Ti6O7 (P-1, no. 2) | r2SCAN | density 5.12 g/cm³ | energy above competing phases 102 meV/atom | cohesive energy 6.53 eV/atom | states at Fermi level 0.24 per eV per atom
Cu4SrAs2(10-17) (R-3m, no. 166) | the study of adsorption in HSE06 (starting from r2SCAN's structures) | adsorption energy of H by HSE06 -0.615 eV | adsorption energy of CO by HSE06 -0.69 eV | adsorption energy of H less that of CO by HSE06 0.08 eV
CaAsP2 (P-1, no. 2), elements: metals | r2SCAN | energy of the cheapest swap of two unlike atoms 2.11 eV
Zr3AsTe3(001) (P21/m, no. 11) | r2SCAN | adsorption energy of whole H2O in r2SCAN -0.80 eV
L1₂-ordered AgPt3 | r2SCAN | formation energy 0.00 eV per atom
chalcopyrite CuBSe2 (I-42d) | PBEsol | shear modulus 53 GPa | Young's modulus 136 GPa
Mg2TeO5 (Cmcm, no. 63) | r2SCAN | volume 12.1 Å³ per atom
RhCaAs2 (Cmcm, no. 63) | r2SCAN | formation energy -0.85 eV per atom
MgAlSi (Pnma) | RPBE (remark: +1.83 eV and +1.73 eV on other faces) | adsorption energy of H less that of O by RPBE 1.94 eV
ThMo2Ge2C (P4/mmm), (103) surface | r2SCAN+rVV10 | work function 3.84 eV
MnRu4Ga3 (Im-3m) | r2SCAN | bulk modulus 220 GPa
Ca6N2Te3 (R-3c, no. 167) | r2SCAN+rVV10 | bulk modulus 52 GPa
CaCo2P2 (I4/mmm), (103) surface, no spin | r2SCAN+rVV10 | work function 3.77 eV
half-Heusler NiTmSb | r2SCAN+rVV10 (remark: 4f moments left out) | magnetic moment 0.00 μB per atom
CaNbO4 (P21/c) | HSE06 | formation energy -2.69 eV per atom
WCs2Se4 (Pnma, no. 62) | r2SCAN+rVV10 | density 5.03 g/cm³ | energy above competing phases -96 meV/atom | cohesive energy 4.01 eV/atom
Ba2MnO4 (I4/mmm) | r2SCAN | formation energy -2.66 eV per atom
Ga2BaSi2O8 (C2/c, no. 15), Ag interstitial | r2SCAN | binding energy of one added Ag atom -3.39 eV | change of the cell's net moment with one Ag atom added 0.00 μB
AlHg2AgS4(110) (I-42m, no. 121), slab: large | the study of adsorption in HSE06 (starting from r2SCAN's structures) | adsorption energy of H by HSE06 0.41 eV
Ag2CaSiS4 (I222, no. 23) | HSE06 | computed least direct gap 2.13 eV | computed band gap with spin-orbit coupling 1.45 eV | density 3.98 g/cm³ | energy above competing phases 35 meV/atom
BiLa6Se3 (P21/m, no. 11) | r2SCAN | density 6.33 g/cm³ | energy above competing phases 106 meV/atom | cohesive energy 4.87 eV/atom | states at Fermi level 0.55 per eV per atom
InZnGeAs3(11-1) (Cm, no. 8) | r2SCAN+rVV10 | surface energy 0.82 J/m²
Pd5Co3 (Cmmm, no. 65) | r2SCAN | formation energy 0.02 eV per atom
TiTe5 (Cmcm, no. 63) | r2SCAN+D3 | shear modulus 12 GPa | Young's modulus 30 GPa
Ir2AlO6(10-10) (P321, no. 150) | r2SCAN (remark: on (10−10), with the saddle 0.27 eV below the gas) | barrier to splitting gaseous H2 in r2SCAN 0 eV
MgCd4Te5 (I-4m2) | the study of doping limits (r2SCAN+rVV10, against HSE06's band edges) | n-type doping limit below the conduction-band bottom -0.13 eV | p-type doping limit above the valence-band top -0.02 eV
Co2Ti3 (P4/mmm, no. 123) | r2SCAN (remark: the magnetic order is undecided) | magnetic moment 0.32 μB per atom
AuBe35O36 (P3m1, no. 156) | r2SCAN (remark: the magnetic order is undecided) | largest atomic moment 0.41 μB | magnetisation 0.02 T | lead of parallel spins over the best other order 0.0 meV per magnetic atom
Au2La5(111) (C2/c, no. 15) | r2SCAN (remark: perhaps lowered by a distortion) | surface energy 0.86 J/m²
In2Mg3S6 (R3, no. 146) | r2SCAN+rVV10 | density 3.07 g/cm³ | energy above competing phases 78 meV/atom | cohesive energy 3.87 eV/atom
GaInBa2O5 (Imma, no. 74) | HSE06 | complexity factor of the electrons in HSE06 1 | electron mass in HSE06, in the lightest direction 0.28 mₑ | electron mass in HSE06, in the heaviest direction 0.30 mₑ | least vertical distance from the electrons' band to the next, near its edge, in HSE06 1.87 eV | assured complexity factor of the electrons in HSE06 1 | assured density-of-states mass of the electrons in HSE06 0.29 mₑ
orthorhombic-II hafnium(IV) oxide, Co incorporated on the Hf sublattice | r2SCAN, against HSE06's band edges | defect's donor level, below the conduction-band bottom 4.27 eV | depth of Co's deepest level 1.90 eV | defect's acceptor level, above the valence-band top 1.21 eV